Calculated properties

According to SCAN+rVV10, Pd4AgAu2 in #5 (ordered C2 structure) (remark: doubtful: it includes the strain energy of another functional's geometry) has a relative energy E_rel (reference: C2/c ordering) of -0.946 meV atom⁻¹.
According to mBEEF, YScTe4 in #5 (remark: doubtful: it includes the strain energy of another functional's geometry) has a relative energy E_rel (reference: C2/c ordering) of 3.710 meV atom⁻¹.